- CaPd6Sb4 (P-6m2): r²SCAN ρλ figure of merit along the worst transport axis 20.8 ×10⁻¹⁶ Ω m²
- MgZr3NiIr2Al2 (No. 38): r²SCAN ρλ figure of merit along the worst transport axis 37.5 ×10⁻¹⁶ Ω m²